Calculated properties

RuPtZnAl (F-43m) was studied in MACE-MPA-0 (machine-learned potential), where its GH equals 88.25 GPa, its modulus of elasticity (Hill average) equals 231.3 GPa, its elastic modulus C11 equals 290.4 GPa, its elastic modulus C12 equals 160.2 GPa, its elastic modulus C44 equals 108.2 GPa and its Poisson's ratio νH in the Hill approximation equals 0.311.
trigonal LaKGeF6 (P3, No. 143) was studied in r2SCAN meta-GGA, where its static εr equals 10.6.
InTe (Fm-3m) (-2% uniaxial strain along [111]) was studied in DFT (PBEsol), where its DOS within ~0.2 eV of EF equals 0.458 states/eV per atom, its average band velocity magnitude at EF equals 10.12 10⁵ m/s, its strain energy per atom equals 1.429 meV/atom and its stress along the uniaxial loading direction (positive for tension) equals -0.754 GPa.
tetragonal MgHg2PbTe4 (I-4, No. 82) was studied in r2SCAN meta-GGA, where its mean electronic dielectric constant ε∞ equals 8.895 and its polarization-averaged long-wavelength refractive index equals 2.982.
Within sX-LDA, tetragonal Ga2AgZr (P4/mmm, No. 123) ((001) in-plane biaxial strain of -1.5%) is found to have a DOS within ~0.2 eV of EF of 0.285 states/eV per atom and an average band velocity magnitude at EF of 7.510 10⁵ m/s.
Within DFT-LDA, tetragonal ZnNiLa2C (P4/mmm, No. 123) (remark: doubtful: it includes the strain energy of another functional's geometry) is found to have a ΔHf of -0.16 eV atom⁻¹.
Within HSE06 hybrid DFT, orthorhombic Ag2CaGeS4 (I222, No. 23) (+0.75% [100] uniaxial strain) is found to have a mean atomic volume of 22.3 Å³ per atom.
tetragonal Al2Pd3 (I4/mmm, No. 139) was studied in r²SCAN-L, where its calculated band gap equals 0.00 eV.
VF5 (Cc) was studied in HSE06+D3(BJ), where its calculated direct gap Eg,dir equals 5.311 eV.
Within r2SCAN meta-GGA, WAl (P-6m2) is found to have a density ρ of 11.35 g/cm^3, a ⟨dNN⟩ of 2.758 Å, an a of 2.832 Å, a lattice constant c of 4.442 Å and a mean bond length between the W site and its 12 nearest neighbours of 2.795 Å.
NaCd2InSe3S (Cm) was studied in MACE-MPA-0+D3(BJ) (machine-learned potential), where its GH equals 9.60 GPa, its modulus of elasticity (Hill average) equals 26.64 GPa, its Poisson's ratio νH in the Hill approximation equals 0.388, its polycrystalline longitudinal elastic wave velocity vl equals 3.372 km s⁻¹, its vt (polycrystal) equals 1.442 km s⁻¹ and its Debye temperature (elastic) equals 159.0 K.
Within PET-OMat-S (machine-learned potential), orthorhombic ordered Cs0.2Na0.8Cl (Immm, No. 71) is found to have a mean atomic volume of 28.0 Å³ per atom.
Within DFT-LDA, Co4Ga3Ge (P4/mmm) (+1% uniaxial strain along [110]) is found to have a DOS within ~0.2 eV of EF of 0.710 states/eV per atom, a spin polarization around the Fermi energy of 20.38 % and a largest atomic spin magnetic moment of 0.446 μB.
trigonal InVSbF6 (P3, No. 143) was studied in rVV10, where its magnetic moment per atom equals 0.33 Bohr magnetons per atom.
Within SevenNet-0 (machine-learned potential), tetragonal ordered In0.25Ga0.5Al0.25P (P-4m2, No. 115) ((001) in-plane biaxial strain of +0.5%) is found to have a mean atomic volume of 22.2 Å³ per atom.
Within DFT (PBEsol), trigonal WPtCaO6 (P312, No. 149) is found to have a ΔHf of -1.92 eV atom⁻¹.